DFT results

| compound | symmetry | method | result |
|---|---|---|---|
| Fe₂Na₃O₆Pd | C2/m | r2SCAN+U shifted to the HSE06 gap | refractive index at 589 nm normal to the ab plane 2.03; refractive index at 589 nm for light polarized along a 2.37; index of refraction along b at a wavelength of 589 nm 2.41 |
| B₅Ir₂PtW₂ | Imm2 | r²SCAN | D(E_F) 0.33 per eV per atom |
| Fe₆InN₂Zn | R-3m | r²SCAN | Fe 3d projected DOS at the Fermi level (states/eV per Fe atom) 0.99; Zn 3d projected DOS at the Fermi level (states/eV per Zn atom) 0.022; In 5s projected DOS at the Fermi level (states/eV per In atom) 0.020; In 5p projected DOS at the Fermi level (states/eV per In atom) 0.11; N 2p projected DOS at the Fermi level (states/eV per N atom) 0.12 |
| Sr3Ag2As4 | C2/m | r2SCAN+rVV10 | reflectance (λ = 450 nm) 42 %; reflectance (λ = 550 nm) 41 %; reflectance (λ = 633 nm) 38 %; reflectance (λ = 650 nm) 37 % |